## α-cristobalite SiO₂(101) with a single-silanol density of 4.9 nm⁻², band of the antisymmetric C-H stretch of CH3 bonded to C (2 modes per cell) at the reacting site after the step O-H* + SiMe3(OEt) → O-SiMe2(OEt)* + CH4, cell area 1.6 nm²
rev-vdW-DF2 results
remark: not checked against measurements; the product may have lower forms
infrared intensity per cell for polarization perpendicular to the surface: 11 km/mol